half-Heusler ScRhTe, +1.5% biaxial strain in the (001) plane
functional: r2SCAN
remark: without LO-TO splitting
highest phonon wavenumber at q = 0 (without LO–TO splitting): 229 cm-1

monoclinic ordered Hf<sub>0.75</sub>Zr<sub>0.25</sub>Se<sub>1.5</sub>Te<sub>0.5</sub> (#10)
functional: HSE06+D3(BJ)
atomic volume: 25.0 Å^3/atom

tetragonal NiAg<sub>2</sub> (#139)
functional: PET-OMat-S (machine-learned potential)
enthalpy of formation: 0.18 eV/atom

trigonal CsLiTeCl<sub>6</sub> (#149)
functional: r2SCAN+D4
static k value: 8.6

monoclinic PbSiGe<sub>2</sub> (#12)
functional: vdW-DF3-opt1
enthalpy of formation: 0.20 eV/atom

rhombohedral Ir<sub>4</sub>SbAs<sub>3</sub>Se<sub>4</sub> (#146)
functional: r2SCAN
remark: doubtful
CBM effective mass: 1.06 m_0

GeAs2Te4 (R-3m)
functional: LDA
atomic volume: 26.6 Å^3/atom

trigonal Mg<sub>4</sub>CdZnO<sub>6</sub> (#164), -2.4% uniaxial strain along [0001], other dimensions held
functional: HSE06
calculated band gap E<sub>g</sub>: 4.09 eV

CaAl2La (Fm-3m)
functional: vdW-DF-cx
density of electronic states g(E) within roughly 0.2 eV on either side of the Fermi level: 0.721 states/eV per atom
Fermi velocity averaged over the Fermi surface: 4.473 10⁵ m/s

tetragonal Zr<sub>2</sub>AgAl (#139)
functional: PET-MAD-S 1.6 (machine-learned potential)
lowest ω<sub>opt</sub>(Γ) (< 0 if imaginary): 119.0 cm-1

GeH3Cl (Cmc21), at 3 GPa
functional: HSE06+D3
calculated band gap E<sub>g</sub>: 5.93 eV

monoclinic Rb<sub>2</sub>SnZn<sub>2</sub>Te<sub>4</sub> (#12)
functional: HSE06
atomic volume: 34.8 Å^3/atom

rhombohedral ordered Cd<sub>0.2</sub>Zn<sub>0.8</sub>S<sub>0.6</sub>Se<sub>0.4</sub> (#160)
functional: MACE-MPA-0 (machine-learned potential)
lowest ω<sub>opt</sub>(Γ) (< 0 if imaginary): 36.06 cm-1

Rb6Au4BrCl (I4/mmm)
functional: MACE-MPA-0 (machine-learned potential)
lowest ω<sub>opt</sub>(Γ) (< 0 if imaginary): 10.17 cm-1

tetragonal BaGaSiF (#129)
functional: r2SCAN
atomic volume: 21.7 Å^3/atom

rhombohedral K<sub>2</sub>PbSe<sub>2</sub>O<sub>8</sub> (#166)
functional: r2SCAN
remark: without LO-TO splitting
highest phonon wavenumber at q = 0 (without LO–TO splitting): 898 cm-1

rock-salt PbSe (Fm-3m), -1.2% biaxial strain in the (110) plane
functional: GFN1-xTB (tight binding)
E<sub>strained</sub> − E<sub>unstrained</sub>: 4.239 meV atom⁻¹
⟨σ<sub>∥</sub>⟩ (tension positive): -2.232 GPa

trigonal GaB<sub>2</sub>N<sub>3</sub> (#156)
functional: r2SCAN
remark: without LO-TO splitting
highest phonon wavenumber at q = 0 (without LO–TO splitting): 1195 cm-1

tetragonal ordered MgSe<sub>0.5</sub>Te<sub>0.5</sub> (#122)
functional: HSE03
calculated minimum direct band gap: 3.023 eV

monoclinic Hf<sub>2</sub>SnS<sub>6</sub> (#12)
functional: SevenNet-l3i5+D3(BJ) (machine-learned potential)
modulus of rigidity (Hill average): 25.77 GPa
Young's modulus E in the Hill approximation: 64.46 GPa
ν (Hill average): 0.251

tetragonal Cu<sub>5</sub>NiSn<sub>2</sub> (#139)
functional: PBEsol
enthalpy of formation: -0.02 eV/atom

NaHg2GaS4 (I-42m), on the lattice of AgHg2GaS4
functional: BLYP
calculated band gap E<sub>g</sub>: 0.84 eV

rhombohedral Ga<sub>3</sub>B<sub>4</sub>Sb<sub>7</sub> (#160)
functional: PET-OMat-S (machine-learned potential)
atomic volume: 22.9 Å^3/atom

cubic NbPt<sub>3</sub> (#221)
functional: PBEsol
enthalpy of formation: -0.54 eV/atom